Calculated properties

Crystal & Case & Theory & Energy of the slab's highest occupied state with respect to vacuum prior to reaction [eV] & Slab LUMO energy relative to vacuum before the reaction step [eV] & E$_{HOMO}$ (slab, vs. vacuum, after reaction, any gas product removed) [eV] & Slab LUMO energy relative to vacuum after the reaction step (any gaseous product removed) [eV] \\
\hline
α-cristobalite SiO$_{2}$(101) surface with 4.9 single silanol groups/nm² & reaction O-Zr(NEtMe)3* + NH2 → O-Zr(NEtMe)2(NMeCHMe)* + NH3 (hydrogen abstraction by a radical; following O-H* + Zr(NEtMe)4 → O-Zr(NEtMe)3* + HNEtMe; the grafted Zr is bonded to one O and one OH of the surface), computational cell spanning 1.63 nm^2 & r2SCAN+rVV10 & -4.76 & -1.18 & -3.17 & -1.40 \\